Compound	Space group	Functional	Remark	Heat of formation [eV/atom]
MgAt$_2$	No. 137	r2SCAN+D3(BJ)	-	-1.18
V$_2$Mn$_3$	No. 139	HSE06	doubtful: a missing or small moment may come from starting with too little spin, or none	0.80
Co$_4$Rh	No. 87	r²SCAN	-	-0.01
HfZrBi	I4/mmm	WC	-	-0.21
BaSr$_2$SnO	No. 123	r²SCAN	-	-1.65
LiNbO3-type ZnSnO3	R3c	r2SCAN+D3(BJ)	-	-1.79
B2PSb	P-4m2	MACE-MPA-0 (machine-learned potential)	-	0.12
TiTaPdAl$_3$	No. 38	r²SCAN	-	-0.50
Cd$_3$MnSe$_4$	No. 160	HSE06	not the ground state	-0.83
K4BeAs2	R-3m	PBEsol	-	-0.39
Ni$_5$GaAs	No. 123	HSE06	doubtful: it includes the strain energy of another functional's geometry	-0.34
In4BP2As3	R3m	LDA	doubtful: it includes the strain energy of another functional's geometry	0.03